{"formula": "α-cristobalite SiO2(101) with 4.9 F per nm²", "case": "etch step (*O)2SiF2 + CF2(g) → (*O)SiF2-CF2-*O (CF2 inserting into the Si-O back bond; once the site has reacted with 1 HF), 1.63 nm² cell", "xc": "transition-state theory on HSE06-D3(BJ)//r2SCAN+rVV10 with a ωB97M-V cluster correction", "remark": "r2SCAN+rVV10 missed its lab check on barriers", "log10 of the rate of crossing the barrier in s⁻¹ (from the gas at 1 Torr, per free site, 25 °C)": -10.2, "log10 of the rate of crossing the barrier in s⁻¹ (from the gas at 1 Torr, per free site, 250 °C)": -5.5, "log10 of the rate of crossing the barrier in s⁻¹ (from the gas at 1 Torr, per free site, 600 °C)": -2.9, "log10 of the rate constant of crossing the barrier in s⁻¹ (from the adsorbed state, 25 °C)": -2.4, "log10 of the rate constant of crossing the barrier in s⁻¹ (from the adsorbed state, 250 °C)": 3.1}
{"formula": "clean Si(001)-2×1, calculated in a cell of four dimers", "case": "reaction SiH3CH3(g) → SiH2CH3* + H* (dissociative adsorption) at the two atoms of one dimer (bare Si and bare Si), 1.18 nm² cell", "xc": "transition-state theory on HSE06-D3(BJ)//r2SCAN+rVV10", "remark": "r2SCAN+rVV10 missed its lab check on barriers", "log10 of the rate of crossing the barrier in s⁻¹ (from the gas at 1 Torr, per free site, 400 °C)": 4.2, "log10 of the rate of crossing the barrier in s⁻¹ (from the gas at 1 Torr, per free site, 600 °C)": 3.7, "log10 of the rate of crossing the barrier in s⁻¹ (from the gas at 1 Torr, per free site, 800 °C)": 3.4, "log10 of the rate of crossing the barrier in s⁻¹ (from the gas at 1 Torr, per free site, 1000 °C)": 3.3, "log10 of the rate constant of crossing the barrier in s⁻¹ (from the adsorbed state, 400 °C)": 9.7, "log10 of the rate constant of crossing the barrier in s⁻¹ (from the adsorbed state, 600 °C)": 10.3}
{"formula": "Si0.5Ge0.5(100)-(2×1), with one H on each dimer atom", "case": "reaction Si-H* + MoO2Cl2 → Si-MoO2Cl* + HCl (ligand exchange on a hydrogen-ended surface), 1.22 nm² cell", "xc": "transition-state theory on RPBE//r2SCAN+rVV10", "remark": "not checked against measurements; one random arrangement of the alloy", "log10 of the rate of crossing the barrier in s⁻¹ (from the gas at 1 Torr, per free site, 100 °C)": -24.0, "log10 of the rate of crossing the barrier in s⁻¹ (from the gas at 1 Torr, per free site, 200 °C)": -18.7, "log10 of the rate of crossing the barrier in s⁻¹ (from the gas at 1 Torr, per free site, 300 °C)": -15.2, "log10 of the rate of crossing the barrier in s⁻¹ (from the gas at 1 Torr, per free site, 400 °C)": -12.7}